monoclinic Bi2InO4F (C2/m), neutral O vacancy defect (4-fold site), 24-atom cell, from the pure elements by MACE-MPA-0 (machine-learned potential) → formation energy E_f 3.93 eV
HfVF6 (Fm-3m) by r²SCAN → maximum site-projected spin moment 2.416 Bohr magnetons